Crystal & System & Functional & Remark & Result \\
\hline
bare W(110) slab & reaction Zr(NMe2)4 → Zr(NMe2)3* + NMe2* (Zr(NMe2)4 = tetrakis(dimethylamido)zirconium) at a full inhibitor layer of butanethiol (bound by BuSH → C4H9S* + ½ H2; 6.1 per nm²), 1.48 nm² cell & optB88-vdW//r²SCAN+rVV10 & not checked against measurements; a surface atom is drawn up, over an unknown barrier; from a constrained structure, not a true saddle & transition-state energy relative to the separated reactants 7.82 eV; barrier height measured from the adsorbed state 8.50 eV; inhibitor-induced shift in transition-state energy (inhibited minus uninhibited surface, each at its best site) 10.94 eV \\
amorphous HfO$_2$ with 6.7 × 10¹⁴ F atoms/cm² & reaction F* + HfCl4 → Cl* + HfFCl3, 1.19 nm² cell & ωB97M-V//r²SCAN+rVV10 & r2SCAN+rVV10 missed its lab check on barriers; one patch of a glass that a learned potential made; the saddle may be that of another motion; the slab has a lower form & transition-state energy relative to the separated reactants -1.14 eV \\
bare Ru(0001) slab & reaction Ru(tmm)(CO)3 → C7H5O3Ru* + H* (by C-H scission; Ru(tmm)(CO)3 = tricarbonyl(trimethylenemethane)ruthenium) at a full inhibitor layer of butylsilane (bound by SiH3(nBu) → SiC4H10* + H2; 6.3 per nm²), less one molecule per cell,, 1.57 nm² cell & rev-vdW-DF2//r²SCAN+rVV10 & not checked against measurements; from a constrained structure, not a true saddle; the inhibitors move aside, over an unknown barrier; the reference layer relaxed to a lower form & transition-state energy relative to the separated reactants 4.65 eV; barrier height measured from the adsorbed state 5.03 eV; inhibitor-induced shift in transition-state energy (inhibited minus uninhibited surface, each at its best site) 7.69 eV \\
bare TiN(100) & reaction Ru(EtCp)(NC4H4) → C11H12NRu* + H* (by C-H scission, on the surface's metal atoms; Ru(EtCp)(NC4H4) = (ethylcyclopentadienyl)(pyrrolyl)ruthenium) at a full inhibitor layer of bis(dimethylamino)dimethylsilane (bound by SiMe2(NMe2)2 → SiC4H12N* + C2H6N*; 1.1 per nm²), less one molecule per cell,, 1.78 nm² cell & r²SCAN+rVV10 & not checked against measurements & transition-state energy relative to the separated reactants -0.81 eV; barrier height measured from the adsorbed state 1.83 eV; inhibitor-induced shift in transition-state energy (inhibited minus uninhibited surface, each at its best site) -0.29 eV \\
bare Cu(111) & reaction Ru(EtCp)2 → C14H17Ru* + H* (by C-H scission; Ru(EtCp)2 = bis(ethylcyclopentadienyl)ruthenium) at a full inhibitor layer of imidazole (bound by imidazole → C3H3N2* + ½ H2; 6.1 per nm²), less one molecule per cell,, 1.48 nm² cell & optB88-vdW//r²SCAN+rVV10 & not checked against measurements & transition-state energy relative to the separated reactants 1.47 eV; barrier height measured from the adsorbed state 2.34 eV; inhibitor-induced shift in transition-state energy (inhibited minus uninhibited surface, each at its best site) 1.30 eV; ΔE$_{rxn}$ (separated reactants → adsorbed products) 0.56 eV \\
methyl-functionalized amorphous SiO$_2$ (model of SiOCH) with 2.8 Si-CH$_3$/nm² and 1.4 OH/nm² & reaction O-H* + Ru(tmm)(CO)3 → O-Ru(CO)3(tmm·H)* (Ru(tmm)(CO)3 = tricarbonyl(trimethylenemethane)ruthenium) at a full inhibitor layer of (3-aminopropyl)triethoxysilane (bound by APTES + H* → SiC7H18NO2* + C2H6O; 0.7 per nm²), 1.45 nm² cell & optB88-vdW//r²SCAN+rVV10 & not checked against measurements; one patch of a glass that a learned potential made; the slab may have a lower form & transition-state energy relative to the separated reactants 0.64 eV; barrier height measured from the adsorbed state 1.52 eV; inhibitor-induced shift in transition-state energy (inhibited minus uninhibited surface, each at its best site) 0.41 eV; ΔE$_{rxn}$ (separated reactants → adsorbed products) -0.38 eV \\